RPBE run on Ni segregated at the Σ5 (210)[001] symmetric tilt grain boundary in fcc Al, 1 solute atom per 0.89 nm² (remark: the same calculation in r2SCAN missed its lab check; may depend on the cell's size) finished: impurity segregation energy from substitutional solution in bulk aluminum, energetically most favourable site (negative if bound) = -0.85 eV